Computed values

Task: estimate the TM result for NiPdSn2O8 [Imm2] (remark: doubtful: the average over energy may be far from the value at the Fermi level itself, and can even change the other way).
Answer: density of states within about 0.4 eV of the Fermi level 0.287 states/eV per atom

Q: What does BLYP+D3(BJ) give for AgAu3Al4O8 [R-3m]?
A: The calculated band gap is 0.8 eV.

Q: What does PBEsol give for CaI2 (calcium diiodide) [Pnma]?
A: The bulk modulus is 12 GPa.

Task: estimate the HSE06 result for GaAl3P2Sb2 [Cm] (+3% biaxial strain in the (001) plane).
Answer: longest distance from Sb to its first shell of neighbours 2.718 Å and strain normal to the (001) plane -2.187 %

Q: What does WC give for Ba3GeTe4 [P4/mmm]?
A: The mean electron effective mass is 0.19 electron masses.

Q: What does r²SCAN give for Mn5Fe2Ni7 [P4/mmm] (+3.6% biaxial strain in the (001) plane)?
A: The volume is 13 Å³ per atom.

Q: What does EAM (force field) give for TaCoPtAl [F-43m] (remark: without LO-TO splitting)?
A: The highest zone-center phonon frequency is 228 cm⁻¹.

Q: What does PBEsol give for YRu3AlSn [P6/mmm]?
A: The density of states within about 0.4 eV of the Fermi level is 1.106 states/eV per atom and the energy relative to the P-6m2 order is 1.985 meV/atom.

Task: estimate the GW (G0W0@HSE06) result for Ag2CO3 [P21/m] (-1% uniaxial strain along [001]).
Answer: calculated band gap 2.8 eV
Experimentally, unstrained Ag2CO3 (monoclinic, P21/m) has a band gap of 2.5 eV.

Q: What does r²SCAN give for Hg3Cd2S5 [R-3m]?
A: The volume is 21 Å³ per atom.

Task: estimate the r²SCAN result for CuFeBi [P4/nmm] (+0.8% uniaxial strain along [001]).
Answer: net magnetic moment 0.9 μB per atom

Q: What does PBEsol give for Ca2HfSe4 [P2_1/m]?
A: The formation energy is -1.5 eV per atom.

Q: What does HSE06 give for Ba5Pt2Sn [I4/mcm]?
A: The volume is 37 Å³ per atom.

Task: estimate the HSEsol result for InGaO3 II.
Answer: calculated band gap 3.1 eV
When InGaO3 (β-Ga2O3 type, C2/m) is measured, the band gap is 3.3 eV (approximate).

Q: What does SevenNet-0+D3(BJ) (machine-learned potential) give for Sb2STe2 [P2/m]?
A: The volume is 29 Å³ per atom.

Task: estimate the LDA result for Pb3SnTi2O9 [Pm] (remark: doubtful).
Answer: mean electron effective mass 2.48 electron masses